First-principles data

formula; space group; theory; result; observed
triclinic C18H4CuF10N2O4; P-1; r²SCAN+rVV10 shifted to the HSE06 gap; "refractive index n at 43° from [100] (λ = 589 nm) 1.54; n(589 nm) at 41° from the b axis 1.81; index of refraction at 589 nm for light polarized 33° from the c-axis 1.83"; -
orthorhombic W2Y2O9; Pbcn; r²SCAN shifted to the HSE06 gap; "n (E ∥ a, λ = 589 nm) 2.21; refractive index n_b at 589 nm 2.19; refractive index along the c axis at 589 nm 2.12"; -
monoclinic C9H6FNO2; P21/c; r²SCAN+rVV10 shifted to the HSE06 gap; "refractive index n at 21° from [100] (λ = 589 nm) 1.70; refractive index n_b at 589 nm 1.86; index of refraction at 589 nm for light polarized 30° from the c-axis 2.10"; -
RbCuMoBr6; C2; r²SCAN+U+rVV10 shifted to the HSE06 gap; "refractive index n at 14° from [100] (λ = 589 nm) 1.69; index of refraction at 589 nm for light polarized 11° from the c-axis 1.92; refractive index n_b at 589 nm 2.10"; -
orthorhombic zinc tantalate; Pbcn; r²SCAN shifted to the HSE06 gap; "n (E ∥ a, λ = 589 nm) 2.23; refractive index n_b at 589 nm 2.16; refractive index along the c axis at 589 nm 2.22"; -
orthorhombic FrOH·H2O; Amm2; r²SCAN shifted to the HSE06 gap; "n (E ∥ a, λ = 589 nm) 1.63; refractive index n_b at 589 nm 1.66; refractive index along the c axis at 589 nm 1.63"; -
Al2Se3; Imm2; r²SCAN+rVV10 shifted to the HSE06 gap; "n (E ∥ a, λ = 589 nm) 2.43; refractive index n_b at 589 nm 2.48; refractive index along the c axis at 589 nm 2.49"; -
NaGdPo2; R-3m; r²SCAN+rVV10 shifted to the HSE06 gap; "refractive index for 589 nm light polarised normal to the c axis 3.71; refractive index along the c axis at 589 nm 3.15"; -
RbK2TlI4; P2/m; r²SCAN shifted to the HSE06 gap + SOC; "n (λ = 589 nm, E nearly ⊥ bc) 1.94; refractive index n_b at 589 nm 1.95; index of refraction at 589 nm for light polarized 6° from the c-axis 1.96"; -
monoclinic C10H24Br2GeP2; C2/c; r²SCAN+rVV10 shifted to the HSE06 gap; "refractive index n_b at 589 nm 1.81; index of refraction at 589 nm for light polarized 30° from the c-axis 1.84; refractive index n at 54° from [100] (λ = 589 nm) 1.95"; -
tetragonal Cr2YLaO8; I-4m2; r²SCAN+U shifted to the HSE06 gap; "refractive index for 589 nm light polarised normal to the c axis 2.35; refractive index along the c axis at 589 nm 2.42"; -
orthorhombic Zn2HgS3; Fdd2; r²SCAN shifted to the HSE06 gap; "n (E ∥ a, λ = 589 nm) 2.77; refractive index n_b at 589 nm 2.72; refractive index along the c axis at 589 nm 2.72"; -
Ca3Ti2O7; Imm2; r²SCAN shifted to the HSE06 gap; "n (E ∥ a, λ = 589 nm) 2.15; refractive index n_b at 589 nm 2.19; refractive index along the c axis at 589 nm 2.14"; Ca3Ti2O7 (Cmc21): refractive index = 2.22 (at 589 nm, in the basal plane), refractive index = 2.16 (at 589 nm, along c)
monoclinic SnHf3O8; P2; r²SCAN shifted to the HSE06 gap; "refractive index n_b at 589 nm 2.00; refractive index n at 4° from [100] (λ = 589 nm) 2.04; n (λ = 589 nm, E nearly ⊥ ab) 2.06"; -
orthorhombic Ag2ClF2; Fddd; r²SCAN shifted to the HSE06 gap; "n (E ∥ a, λ = 589 nm) 1.35; refractive index n_b at 589 nm 1.85; refractive index along the c axis at 589 nm 1.57"; -
tetragonal ordered Mg0.25Hg0.75Se; I-42m; r²SCAN+rVV10 shifted to the HSE06 gap; "refractive index for 589 nm light polarised normal to the c axis 2.96; refractive index along the c axis at 589 nm 2.95"; -
triclinic SnScFe2O6; P1; r²SCAN+U shifted to the HSE06 gap; "n (λ = 589 nm, E nearly ⊥ ab) 2.17; n(589 nm) at 35° from the b axis 2.23; refractive index n at 7° from [100] (λ = 589 nm) 2.23"; -
orthorhombic C15H14N2; Fdd2; r²SCAN+rVV10 shifted to the HSE06 gap; "n (E ∥ a, λ = 589 nm) 1.67; refractive index n_b at 589 nm 1.79; refractive index along the c axis at 589 nm 2.67"; -
rhombohedral RuRb4H6; R-3c; r²SCAN shifted to the HSE06 gap; "refractive index for 589 nm light polarised normal to the c axis 1.95; refractive index along the c axis at 589 nm 1.94"; -
monoclinic NbTeBr3; P2/c; r²SCAN+rVV10 shifted to the HSE06 gap; "refractive index n_b at 589 nm 2.71; n (λ = 589 nm, E nearly ⊥ bc) 2.73; index of refraction at 589 nm for light polarized 8° from the c-axis 3.16"; -
monoclinic magnesium chloride diammoniate; C2/m; r²SCAN+rVV10 shifted to the HSE06 gap; "refractive index n at 18° from [100] (λ = 589 nm) 1.61; refractive index n_b at 589 nm 1.65; index of refraction at 589 nm for light polarized 19° from the c-axis 1.65"; -
CdAmTiSbO7; Imma; r²SCAN shifted to the HSE06 gap; "n (E ∥ a, λ = 589 nm) 2.16; refractive index n_b at 589 nm 2.24; refractive index along the c axis at 589 nm 2.13"; -
Gd2W2O9; Pbcn; r²SCAN shifted to the HSE06 gap; "n (E ∥ a, λ = 589 nm) 2.23; refractive index n_b at 589 nm 2.22; refractive index along the c axis at 589 nm 2.14"; -
tetragonal cobalt(III) fluoride; I4/mcm; r²SCAN+U shifted to the HSE06 gap; "refractive index for 589 nm light polarised normal to the c axis 1.68; refractive index along the c axis at 589 nm 1.63"; CoF3 (R-3c): refractive index = 1.703 (at 589 nm, in the basal plane), refractive index = 1.726 (at 589 nm, along c)
monoclinic Re6Ba16O37; C2/m; r²SCAN shifted to the HSE06 gap; "refractive index n at 33° from [100] (λ = 589 nm) 2.25; refractive index n_b at 589 nm 2.26; index of refraction at 589 nm for light polarized 37° from the c-axis 2.29"; -
monoclinic PuMgK2S4; P2/m; r²SCAN shifted to the HSE06 gap; "index of refraction at 589 nm for light polarized 34° from the c-axis 2.20; refractive index n_b at 589 nm 2.65; refractive index n at 16° from [100] (λ = 589 nm) 2.68"; -
rhombohedral MgGeTe2; R-3m; r²SCAN+rVV10 shifted to the HSE06 gap; "refractive index for 589 nm light polarised normal to the c axis 6.17; refractive index along the c axis at 589 nm 5.57"; -
orthorhombic ordered Sr0.75Ca0.25CuO2; Pmmm; r²SCAN shifted to the HSE06 gap; "n (E ∥ a, λ = 589 nm) 1.99; refractive index n_b at 589 nm 3.26; refractive index along the c axis at 589 nm 3.26"; -
ZnGaON; Pmc21; r²SCAN shifted to the HSE06 gap; "n (E ∥ a, λ = 589 nm) 2.31; refractive index n_b at 589 nm 2.24; refractive index along the c axis at 589 nm 2.25"; -
monoclinic TcIBr3; Cc; r²SCAN+rVV10 shifted to the HSE06 gap; "n(589 nm) at 46° from the b axis 3.30; n(589 nm) at 47° from the b axis 3.37; refractive index n at 26° from [100] (λ = 589 nm) 3.57"; -
monoclinic RuSbO4; P2/c; r²SCAN shifted to the HSE06 gap; "n(589 nm) at 29° from the b axis 2.60; refractive index n at 32° from [100] (λ = 589 nm) 2.90; index of refraction at 589 nm for light polarized 13° from the c-axis 3.32"; -
orthorhombic InScMgTe3; Cmcm; r²SCAN+rVV10 shifted to the HSE06 gap; "n (E ∥ a, λ = 589 nm) 4.22; refractive index n_b at 589 nm 3.96; refractive index along the c axis at 589 nm 4.06"; -